NiIn2 intermetallic (space group Fm-3m), -1% biaxial strain in the (001) plane / SevenNet-l3i5 (machine-learned potential) / elastic strain energy 1.462 meV/atom / mean in-plane normal stress in the tension-positive convention -1.166 GPa
C1 Ge3 Si2 (space group Imm2), +2.25% shear strain between [010] and [100] / HSEsol / elastic strain energy 1.589 meV/atom / σ_shear 1.292 GPa
cesium lead bromide Cs2PbBr4 (space group C2/m), +2% biaxial strain in the (010) plane / r2SCAN+rVV10 / elastic strain energy 2.786 meV/atom / mean in-plane normal stress in the tension-positive convention 0.570 GPa
potassium tantalum arsenide KTaAs2 (space group I-42d), -0.8% biaxial strain in the (001) plane / PET-OMat-S (machine-learned potential) / elastic strain energy 0.422 meV/atom / mean in-plane normal stress in the tension-positive convention -0.231 GPa
β-diarsenic tritelluride, +1.6% biaxial strain in the (0001) plane / r2SCAN+D3(BJ) / elastic strain energy 3.993 meV/atom / mean in-plane normal stress in the tension-positive convention 1.391 GPa
Ba3SrNb2O9 (space group P-3m1), -3% biaxial strain in the (10-10) plane / DFT-PBEsol / elastic strain energy 15.00 meV/atom / mean in-plane normal stress in the tension-positive convention -5.089 GPa
MgZn2O3 (space group I-4m2), -2.25% biaxial strain in the (110) plane / PET-MAD-S 1.6 (machine-learned potential) / elastic strain energy 4.052 meV/atom / mean in-plane normal stress in the tension-positive convention -2.538 GPa
As4 Be2 Ge1 Sn1 (space group I-4), +2% biaxial strain in the (001) plane, other dimensions held / mBEEF / elastic strain energy 8.551 meV/atom / mean in-plane normal stress in the tension-positive convention 3.209 GPa
Ni3Sn intermetallic (space group P6_3/mmc), +1.6% biaxial strain in the (0001) plane, other dimensions held / PET-OMAD-S (machine-learned potential) / elastic strain energy 7.460 meV/atom / mean in-plane normal stress in the tension-positive convention 5.919 GPa
C1 Ge1 Si2 (space group Pmm2), -1.5% uniaxial strain along [010] / vdW-DF (remark: doubtful) / elastic strain energy 2.072 meV/atom
rubidium potassium lithium selenide RbKLi2Se2 (space group P4mm), -3% biaxial strain in the (110) plane / DFT-PBEsol / elastic strain energy 8.973 meV/atom / mean in-plane normal stress in the tension-positive convention -1.989 GPa
HgMoO4 (space group C2/c), +1.6% uniaxial strain along [100] / DFT-PBEsol / elastic strain energy 1.519 meV/atom / applied uniaxial stress (σ > 0 for tension) 2.283 GPa
scandium aluminum nitride Sc3AlN4 (space group Pm-3m), -2.25% uniaxial strain along [001] / PET-OMAD-S (machine-learned potential) / elastic strain energy 6.836 meV/atom / applied uniaxial stress (σ > 0 for tension) -9.557 GPa
Hg4 Se2 Te3 Zn1 (space group R3m), -3% biaxial strain in the (11-20) plane / DFT-r2SCAN / elastic strain energy 12.26 meV/atom / mean in-plane normal stress in the tension-positive convention -2.079 GPa
magnesium aluminium oxide spinel, +2.4% uniaxial strain along [111] / r2SCAN+D3(BJ) / elastic strain energy 6.165 meV/atom / applied uniaxial stress (σ > 0 for tension) 8.819 GPa
vanadium molybdenum oxide V2MoO8 (space group Cmm2), +2% biaxial strain in the (001) plane / CHGNet 0.3.0 (machine-learned potential) / elastic strain energy 9.257 meV/atom / mean in-plane normal stress in the tension-positive convention 5.163 GPa
barium aluminum oxide (space group C2), -3.6% uniaxial strain along [001] / DFT-r2SCAN (remark: doubtful) / elastic strain energy 10.06 meV/atom / applied uniaxial stress (σ > 0 for tension) -4.565 GPa
Cd1 Cu2 S1 Se3 Sn1 (space group Cm), +3% uniaxial strain along [010], other dimensions held / MACE-MPA-0 (machine-learned potential) / elastic strain energy 5.586 meV/atom / applied uniaxial stress (σ > 0 for tension) 2.381 GPa
barium calcium tungsten oxide (space group C2/m), -1% uniaxial strain along [001] / DFT-r2SCAN / elastic strain energy 0.765 meV/atom / applied uniaxial stress (σ > 0 for tension) -1.680 GPa
LaYTa2O8 (space group P2), -2.4% biaxial strain in the (001) plane / DFT-PBEsol / elastic strain energy 12.09 meV/atom / mean in-plane normal stress in the tension-positive convention -6.522 GPa
Al1 B2 Ga1 Sb4 (space group Pmm2), +3% biaxial strain in the (001) plane, other dimensions held / optPBE-vdW / elastic strain energy 17.95 meV/atom / mean in-plane normal stress in the tension-positive convention 3.679 GPa
tin mercury sulfide SnHgS2 (space group P3m1), +1.5% uniaxial strain along [11-20] / DFT-PBEsol (remark: doubtful: it relaxed to a cell whose proportions differ from the given one's by over 8%) / elastic strain energy 1.240 meV/atom / applied uniaxial stress (σ > 0 for tension) 0.986 GPa
Hg3 S5 Se3 Zn5 (space group P3m1), +1.2% biaxial strain in the (0001) plane / PET-OMAD-S (machine-learned potential) / elastic strain energy 2.128 meV/atom / mean in-plane normal stress in the tension-positive convention 1.250 GPa
Ga3AlN2P2 (space group Cm), +0.75% uniaxial strain along [010] / DFT-PBEsol / elastic strain energy 0.495 meV/atom / applied uniaxial stress (σ > 0 for tension) 1.390 GPa
γ-indium(II) selenide, +2.4% biaxial strain in the (0001) plane, other dimensions held / rev-vdW-DF2 / elastic strain energy 7.621 meV/atom / mean in-plane normal stress in the tension-positive convention 1.733 GPa
Be2 Cd2 S3 Se1 (space group R3m), -1.5% uniaxial strain along [1-100], other dimensions held / DFT-PBEsol / elastic strain energy 1.409 meV/atom / applied uniaxial stress (σ > 0 for tension) -1.530 GPa
magnesium zinc nitride MgZn2N2 (space group P-3m1), +2% biaxial strain in the (0001) plane, other dimensions held / PET-OMat-S+D3(BJ) (machine-learned potential) / elastic strain energy 9.359 meV/atom / mean in-plane normal stress in the tension-positive convention 6.655 GPa
Ge2 Se5 Sn4 Te1 (space group P3m1), -1.5% biaxial strain in the (11-20) plane / N12 / elastic strain energy 2.948 meV/atom / mean in-plane normal stress in the tension-positive convention -1.075 GPa
S1 Se1 Sn1 (space group I4_1md), +1% uniaxial strain along [110] / BLYP / elastic strain energy 0.239 meV/atom / applied uniaxial stress (σ > 0 for tension) 0.311 GPa
bismuth oxysulphide (space group P-3m1), +1% biaxial strain in the (0001) plane / DFT-PBEsol / elastic strain energy 1.578 meV/atom / mean in-plane normal stress in the tension-positive convention 1.425 GPa
lanthanum lutetium yttrium oxide LaLuY2O6 (space group Pm), +0.5% uniaxial strain along [100] / DFT-r2SCAN / elastic strain energy 0.133 meV/atom / applied uniaxial stress (σ > 0 for tension) 0.609 GPa
GaAl3SbAs3 (space group R3m), -3.6% uniaxial strain along [1-100], other dimensions held / GFN1-xTB (tight binding) / elastic strain energy 5.494 meV/atom / applied uniaxial stress (σ > 0 for tension) -2.610 GPa